We ran PBE+D3(BJ) on Ge3Si3N8 in C2 and found that its computed energy band gap is 2.75 eV.
We ran HSE03 on the (110) surface of AlScGaN3 in I4mm (8.6 Å film) and found that its computed energy band gap is 2.47 eV.
We ran r2SCAN+D3(BJ) on Al3NPSb in Cm and found that its computed energy band gap is 0.00 eV.
When an atomically thin sheet of WMoTe4 in Cm (number of layers: 4) is calculated with HSE06, the computed energy band gap is 1.29 eV.